Q: What does rev-vdW-DF2 give for rhombohedral Br1 Tl1 (space group #160)?
A: The magnetic moment is 0.00 Bohr magnetons per atom.

Task: estimate the HSE06 result for rhombohedral Bi1 Rb1 Se2 (space group #166).
Answer: calculated band gap 1.71 eV

Q: What does r2SCAN+U give for monoclinic Mn1 O4 V1 (space group #9)?
A: The largest site-resolved magnetic moment is 3.29 Bohr magnetons, the Js is 0.74 T and the ferromagnetic stabilization energy relative to the lowest competing magnetic order is 1.7 meV per magnetic atom.

Task: estimate the r2SCAN+rVV10 result for TlCu2NbS4 (space group P2).
Answer: magnetic moment 0.00 Bohr magnetons per atom